Task: estimate the r2SCAN result for Na as an interstitial at the interface of SiO2 on Si(111), abrupt model (1.95×10¹⁴ per cm²) (remark: energies inside the insulator are largely the cost of charging the slab; a lone dopant may differ; an idealized interface; this method failed its lab check).
Answer: energy of an interstitial in bulk Si relative to the main interface site 2.42 eV, substitutional site energy on the O site at the interface, relative to the main interface site 0.00 eV, relative energy of the interface interstitial (main interface site as zero) 0.00 eV and interstitial energy in the SiO2 interior with respect to the main interface site 1.06 eV